Computed values

- Si (silicon), substitutional Ag impurity neighboring a H interstitial defect, net spin 1 μB at charge -1 and 0 μB at charge -2: HSE06 (remark: one charge would lose its carrier to a band; this level is far from its measurements; such values missed their lab check) emission linewidth at 0 K for hole capture by the -2 charge state 0.11 eV
- InGaZnO4 (IGZO) [P2/m, #10], Ga self-interstitial, with its cations ordered, net spin 1 μB at charge +2 and 0 μB at charge +1, in a metastable form at charge +2: DD-r2SCAN (remark: one charge is never the lowest (negative U); the same atoms are lower as another defect; such values missed their lab check) emission linewidth at 0 K for hole capture by the +1 charge state 0.54 eV
- 4H-silicon carbide, W atom occupying a Si lattice site, on the quasi-cubic site of Si, net spin 1 μB at charge +1 and 2 μB at charge 0: HISS (remark: such values missed their lab check) spectral width of the emission at T = 0 K (e⁻ capture, initial q = +1) 0.38 eV, emission linewidth at 0 K for hole capture by the 0 charge state 0.39 eV
- α-aluminum oxide, Se atom occupying an O lattice site, net spin 1 μB at charge +1 and 0 μB at charge 0: r²SCAN (remark: one charge is never the lowest (negative U); such values missed their lab check) spectral width of the emission at T = 0 K (e⁻ capture, initial q = +1) 0.71 eV
- monoclinic HfO2 [P21/c], interstitial H, net spin 1 μB at charge 0 and 0 μB at charge -1: HSE06 (remark: one charge is never the lowest (negative U); such values missed their lab check) spectral width of the emission at T = 0 K (e⁻ capture, initial q = 0) 0.60 eV
- AlN (aluminum nitride), C interstitial defect, net spin 1 μB at charge +1 and 2 μB at charge 0: r²SCAN (remark: the spin is unsure; such values missed their lab check) spectral width of the emission at T = 0 K (e⁻ capture, initial q = +1) 0.54 eV, emission linewidth at 0 K for hole capture by the 0 charge state 0.62 eV
- ordered Hf0.5Zr0.5O2 [Pc, #7], O-site vacancy, on the O site with 2 Hf + 2 Zr neighbours at a mean 2.19 Å, net spin 1 μB at charge +1 and 0 μB at charge 0, in a metastable form at charge +1: r²SCAN (remark: the host also self-traps holes; such values missed their lab check) emission linewidth at 0 K for hole capture by the 0 charge state 0.47 eV
- baddeleyite (zirconium dioxide), W atom occupying a Zr lattice site, net spin 2 μB at charge 0 and 3 μB at charge -1: r²SCAN (remark: the host also self-traps holes; such values missed their lab check) emission linewidth at 0 K for hole capture by the -1 charge state 0.48 eV
- bixbyite indium(III) oxide, Cu atom occupying an In lattice site, on the In site with 6 O neighbours at a mean 2.19 Å, net spin 2 μB at charge 0 and 1 μB at charge -1, in a metastable form at charge 0: DD-r2SCAN (remark: the host also self-traps holes; such values missed their lab check) emission linewidth at 0 K for hole capture by the -1 charge state 0.42 eV
- zinc-blende Si0.5Ge0.5 [F-43m, #216], Ni atom occupying a Si lattice site, an ordered alloy, net spin 2 μB at charge 0 and 1 μB at charge -1: HISS (remark: the same atoms are lower as another defect; the spin is unsure; such values missed their lab check) spectral width of the emission at T = 0 K (e⁻ capture, initial q = 0) 0.05 eV, emission linewidth at 0 K for hole capture by the -1 charge state 0.07 eV
- Ge (germanium), substitutional Se impurity, net spin 0 μB at charge +2 and 1 μB at charge +1: DD-r2SCAN (remark: such values missed their lab check) spectral width of the emission at T = 0 K (e⁻ capture, initial q = +2) 0.05 eV, emission linewidth at 0 K for hole capture by the +1 charge state 0.05 eV
- alpha-quartz silica, Ag interstitial defect, net spin 1 μB at charge +2 and 0 μB at charge +1: HSE06 (remark: such values missed their lab check) spectral width of the emission at T = 0 K (e⁻ capture, initial q = +2) 0.62 eV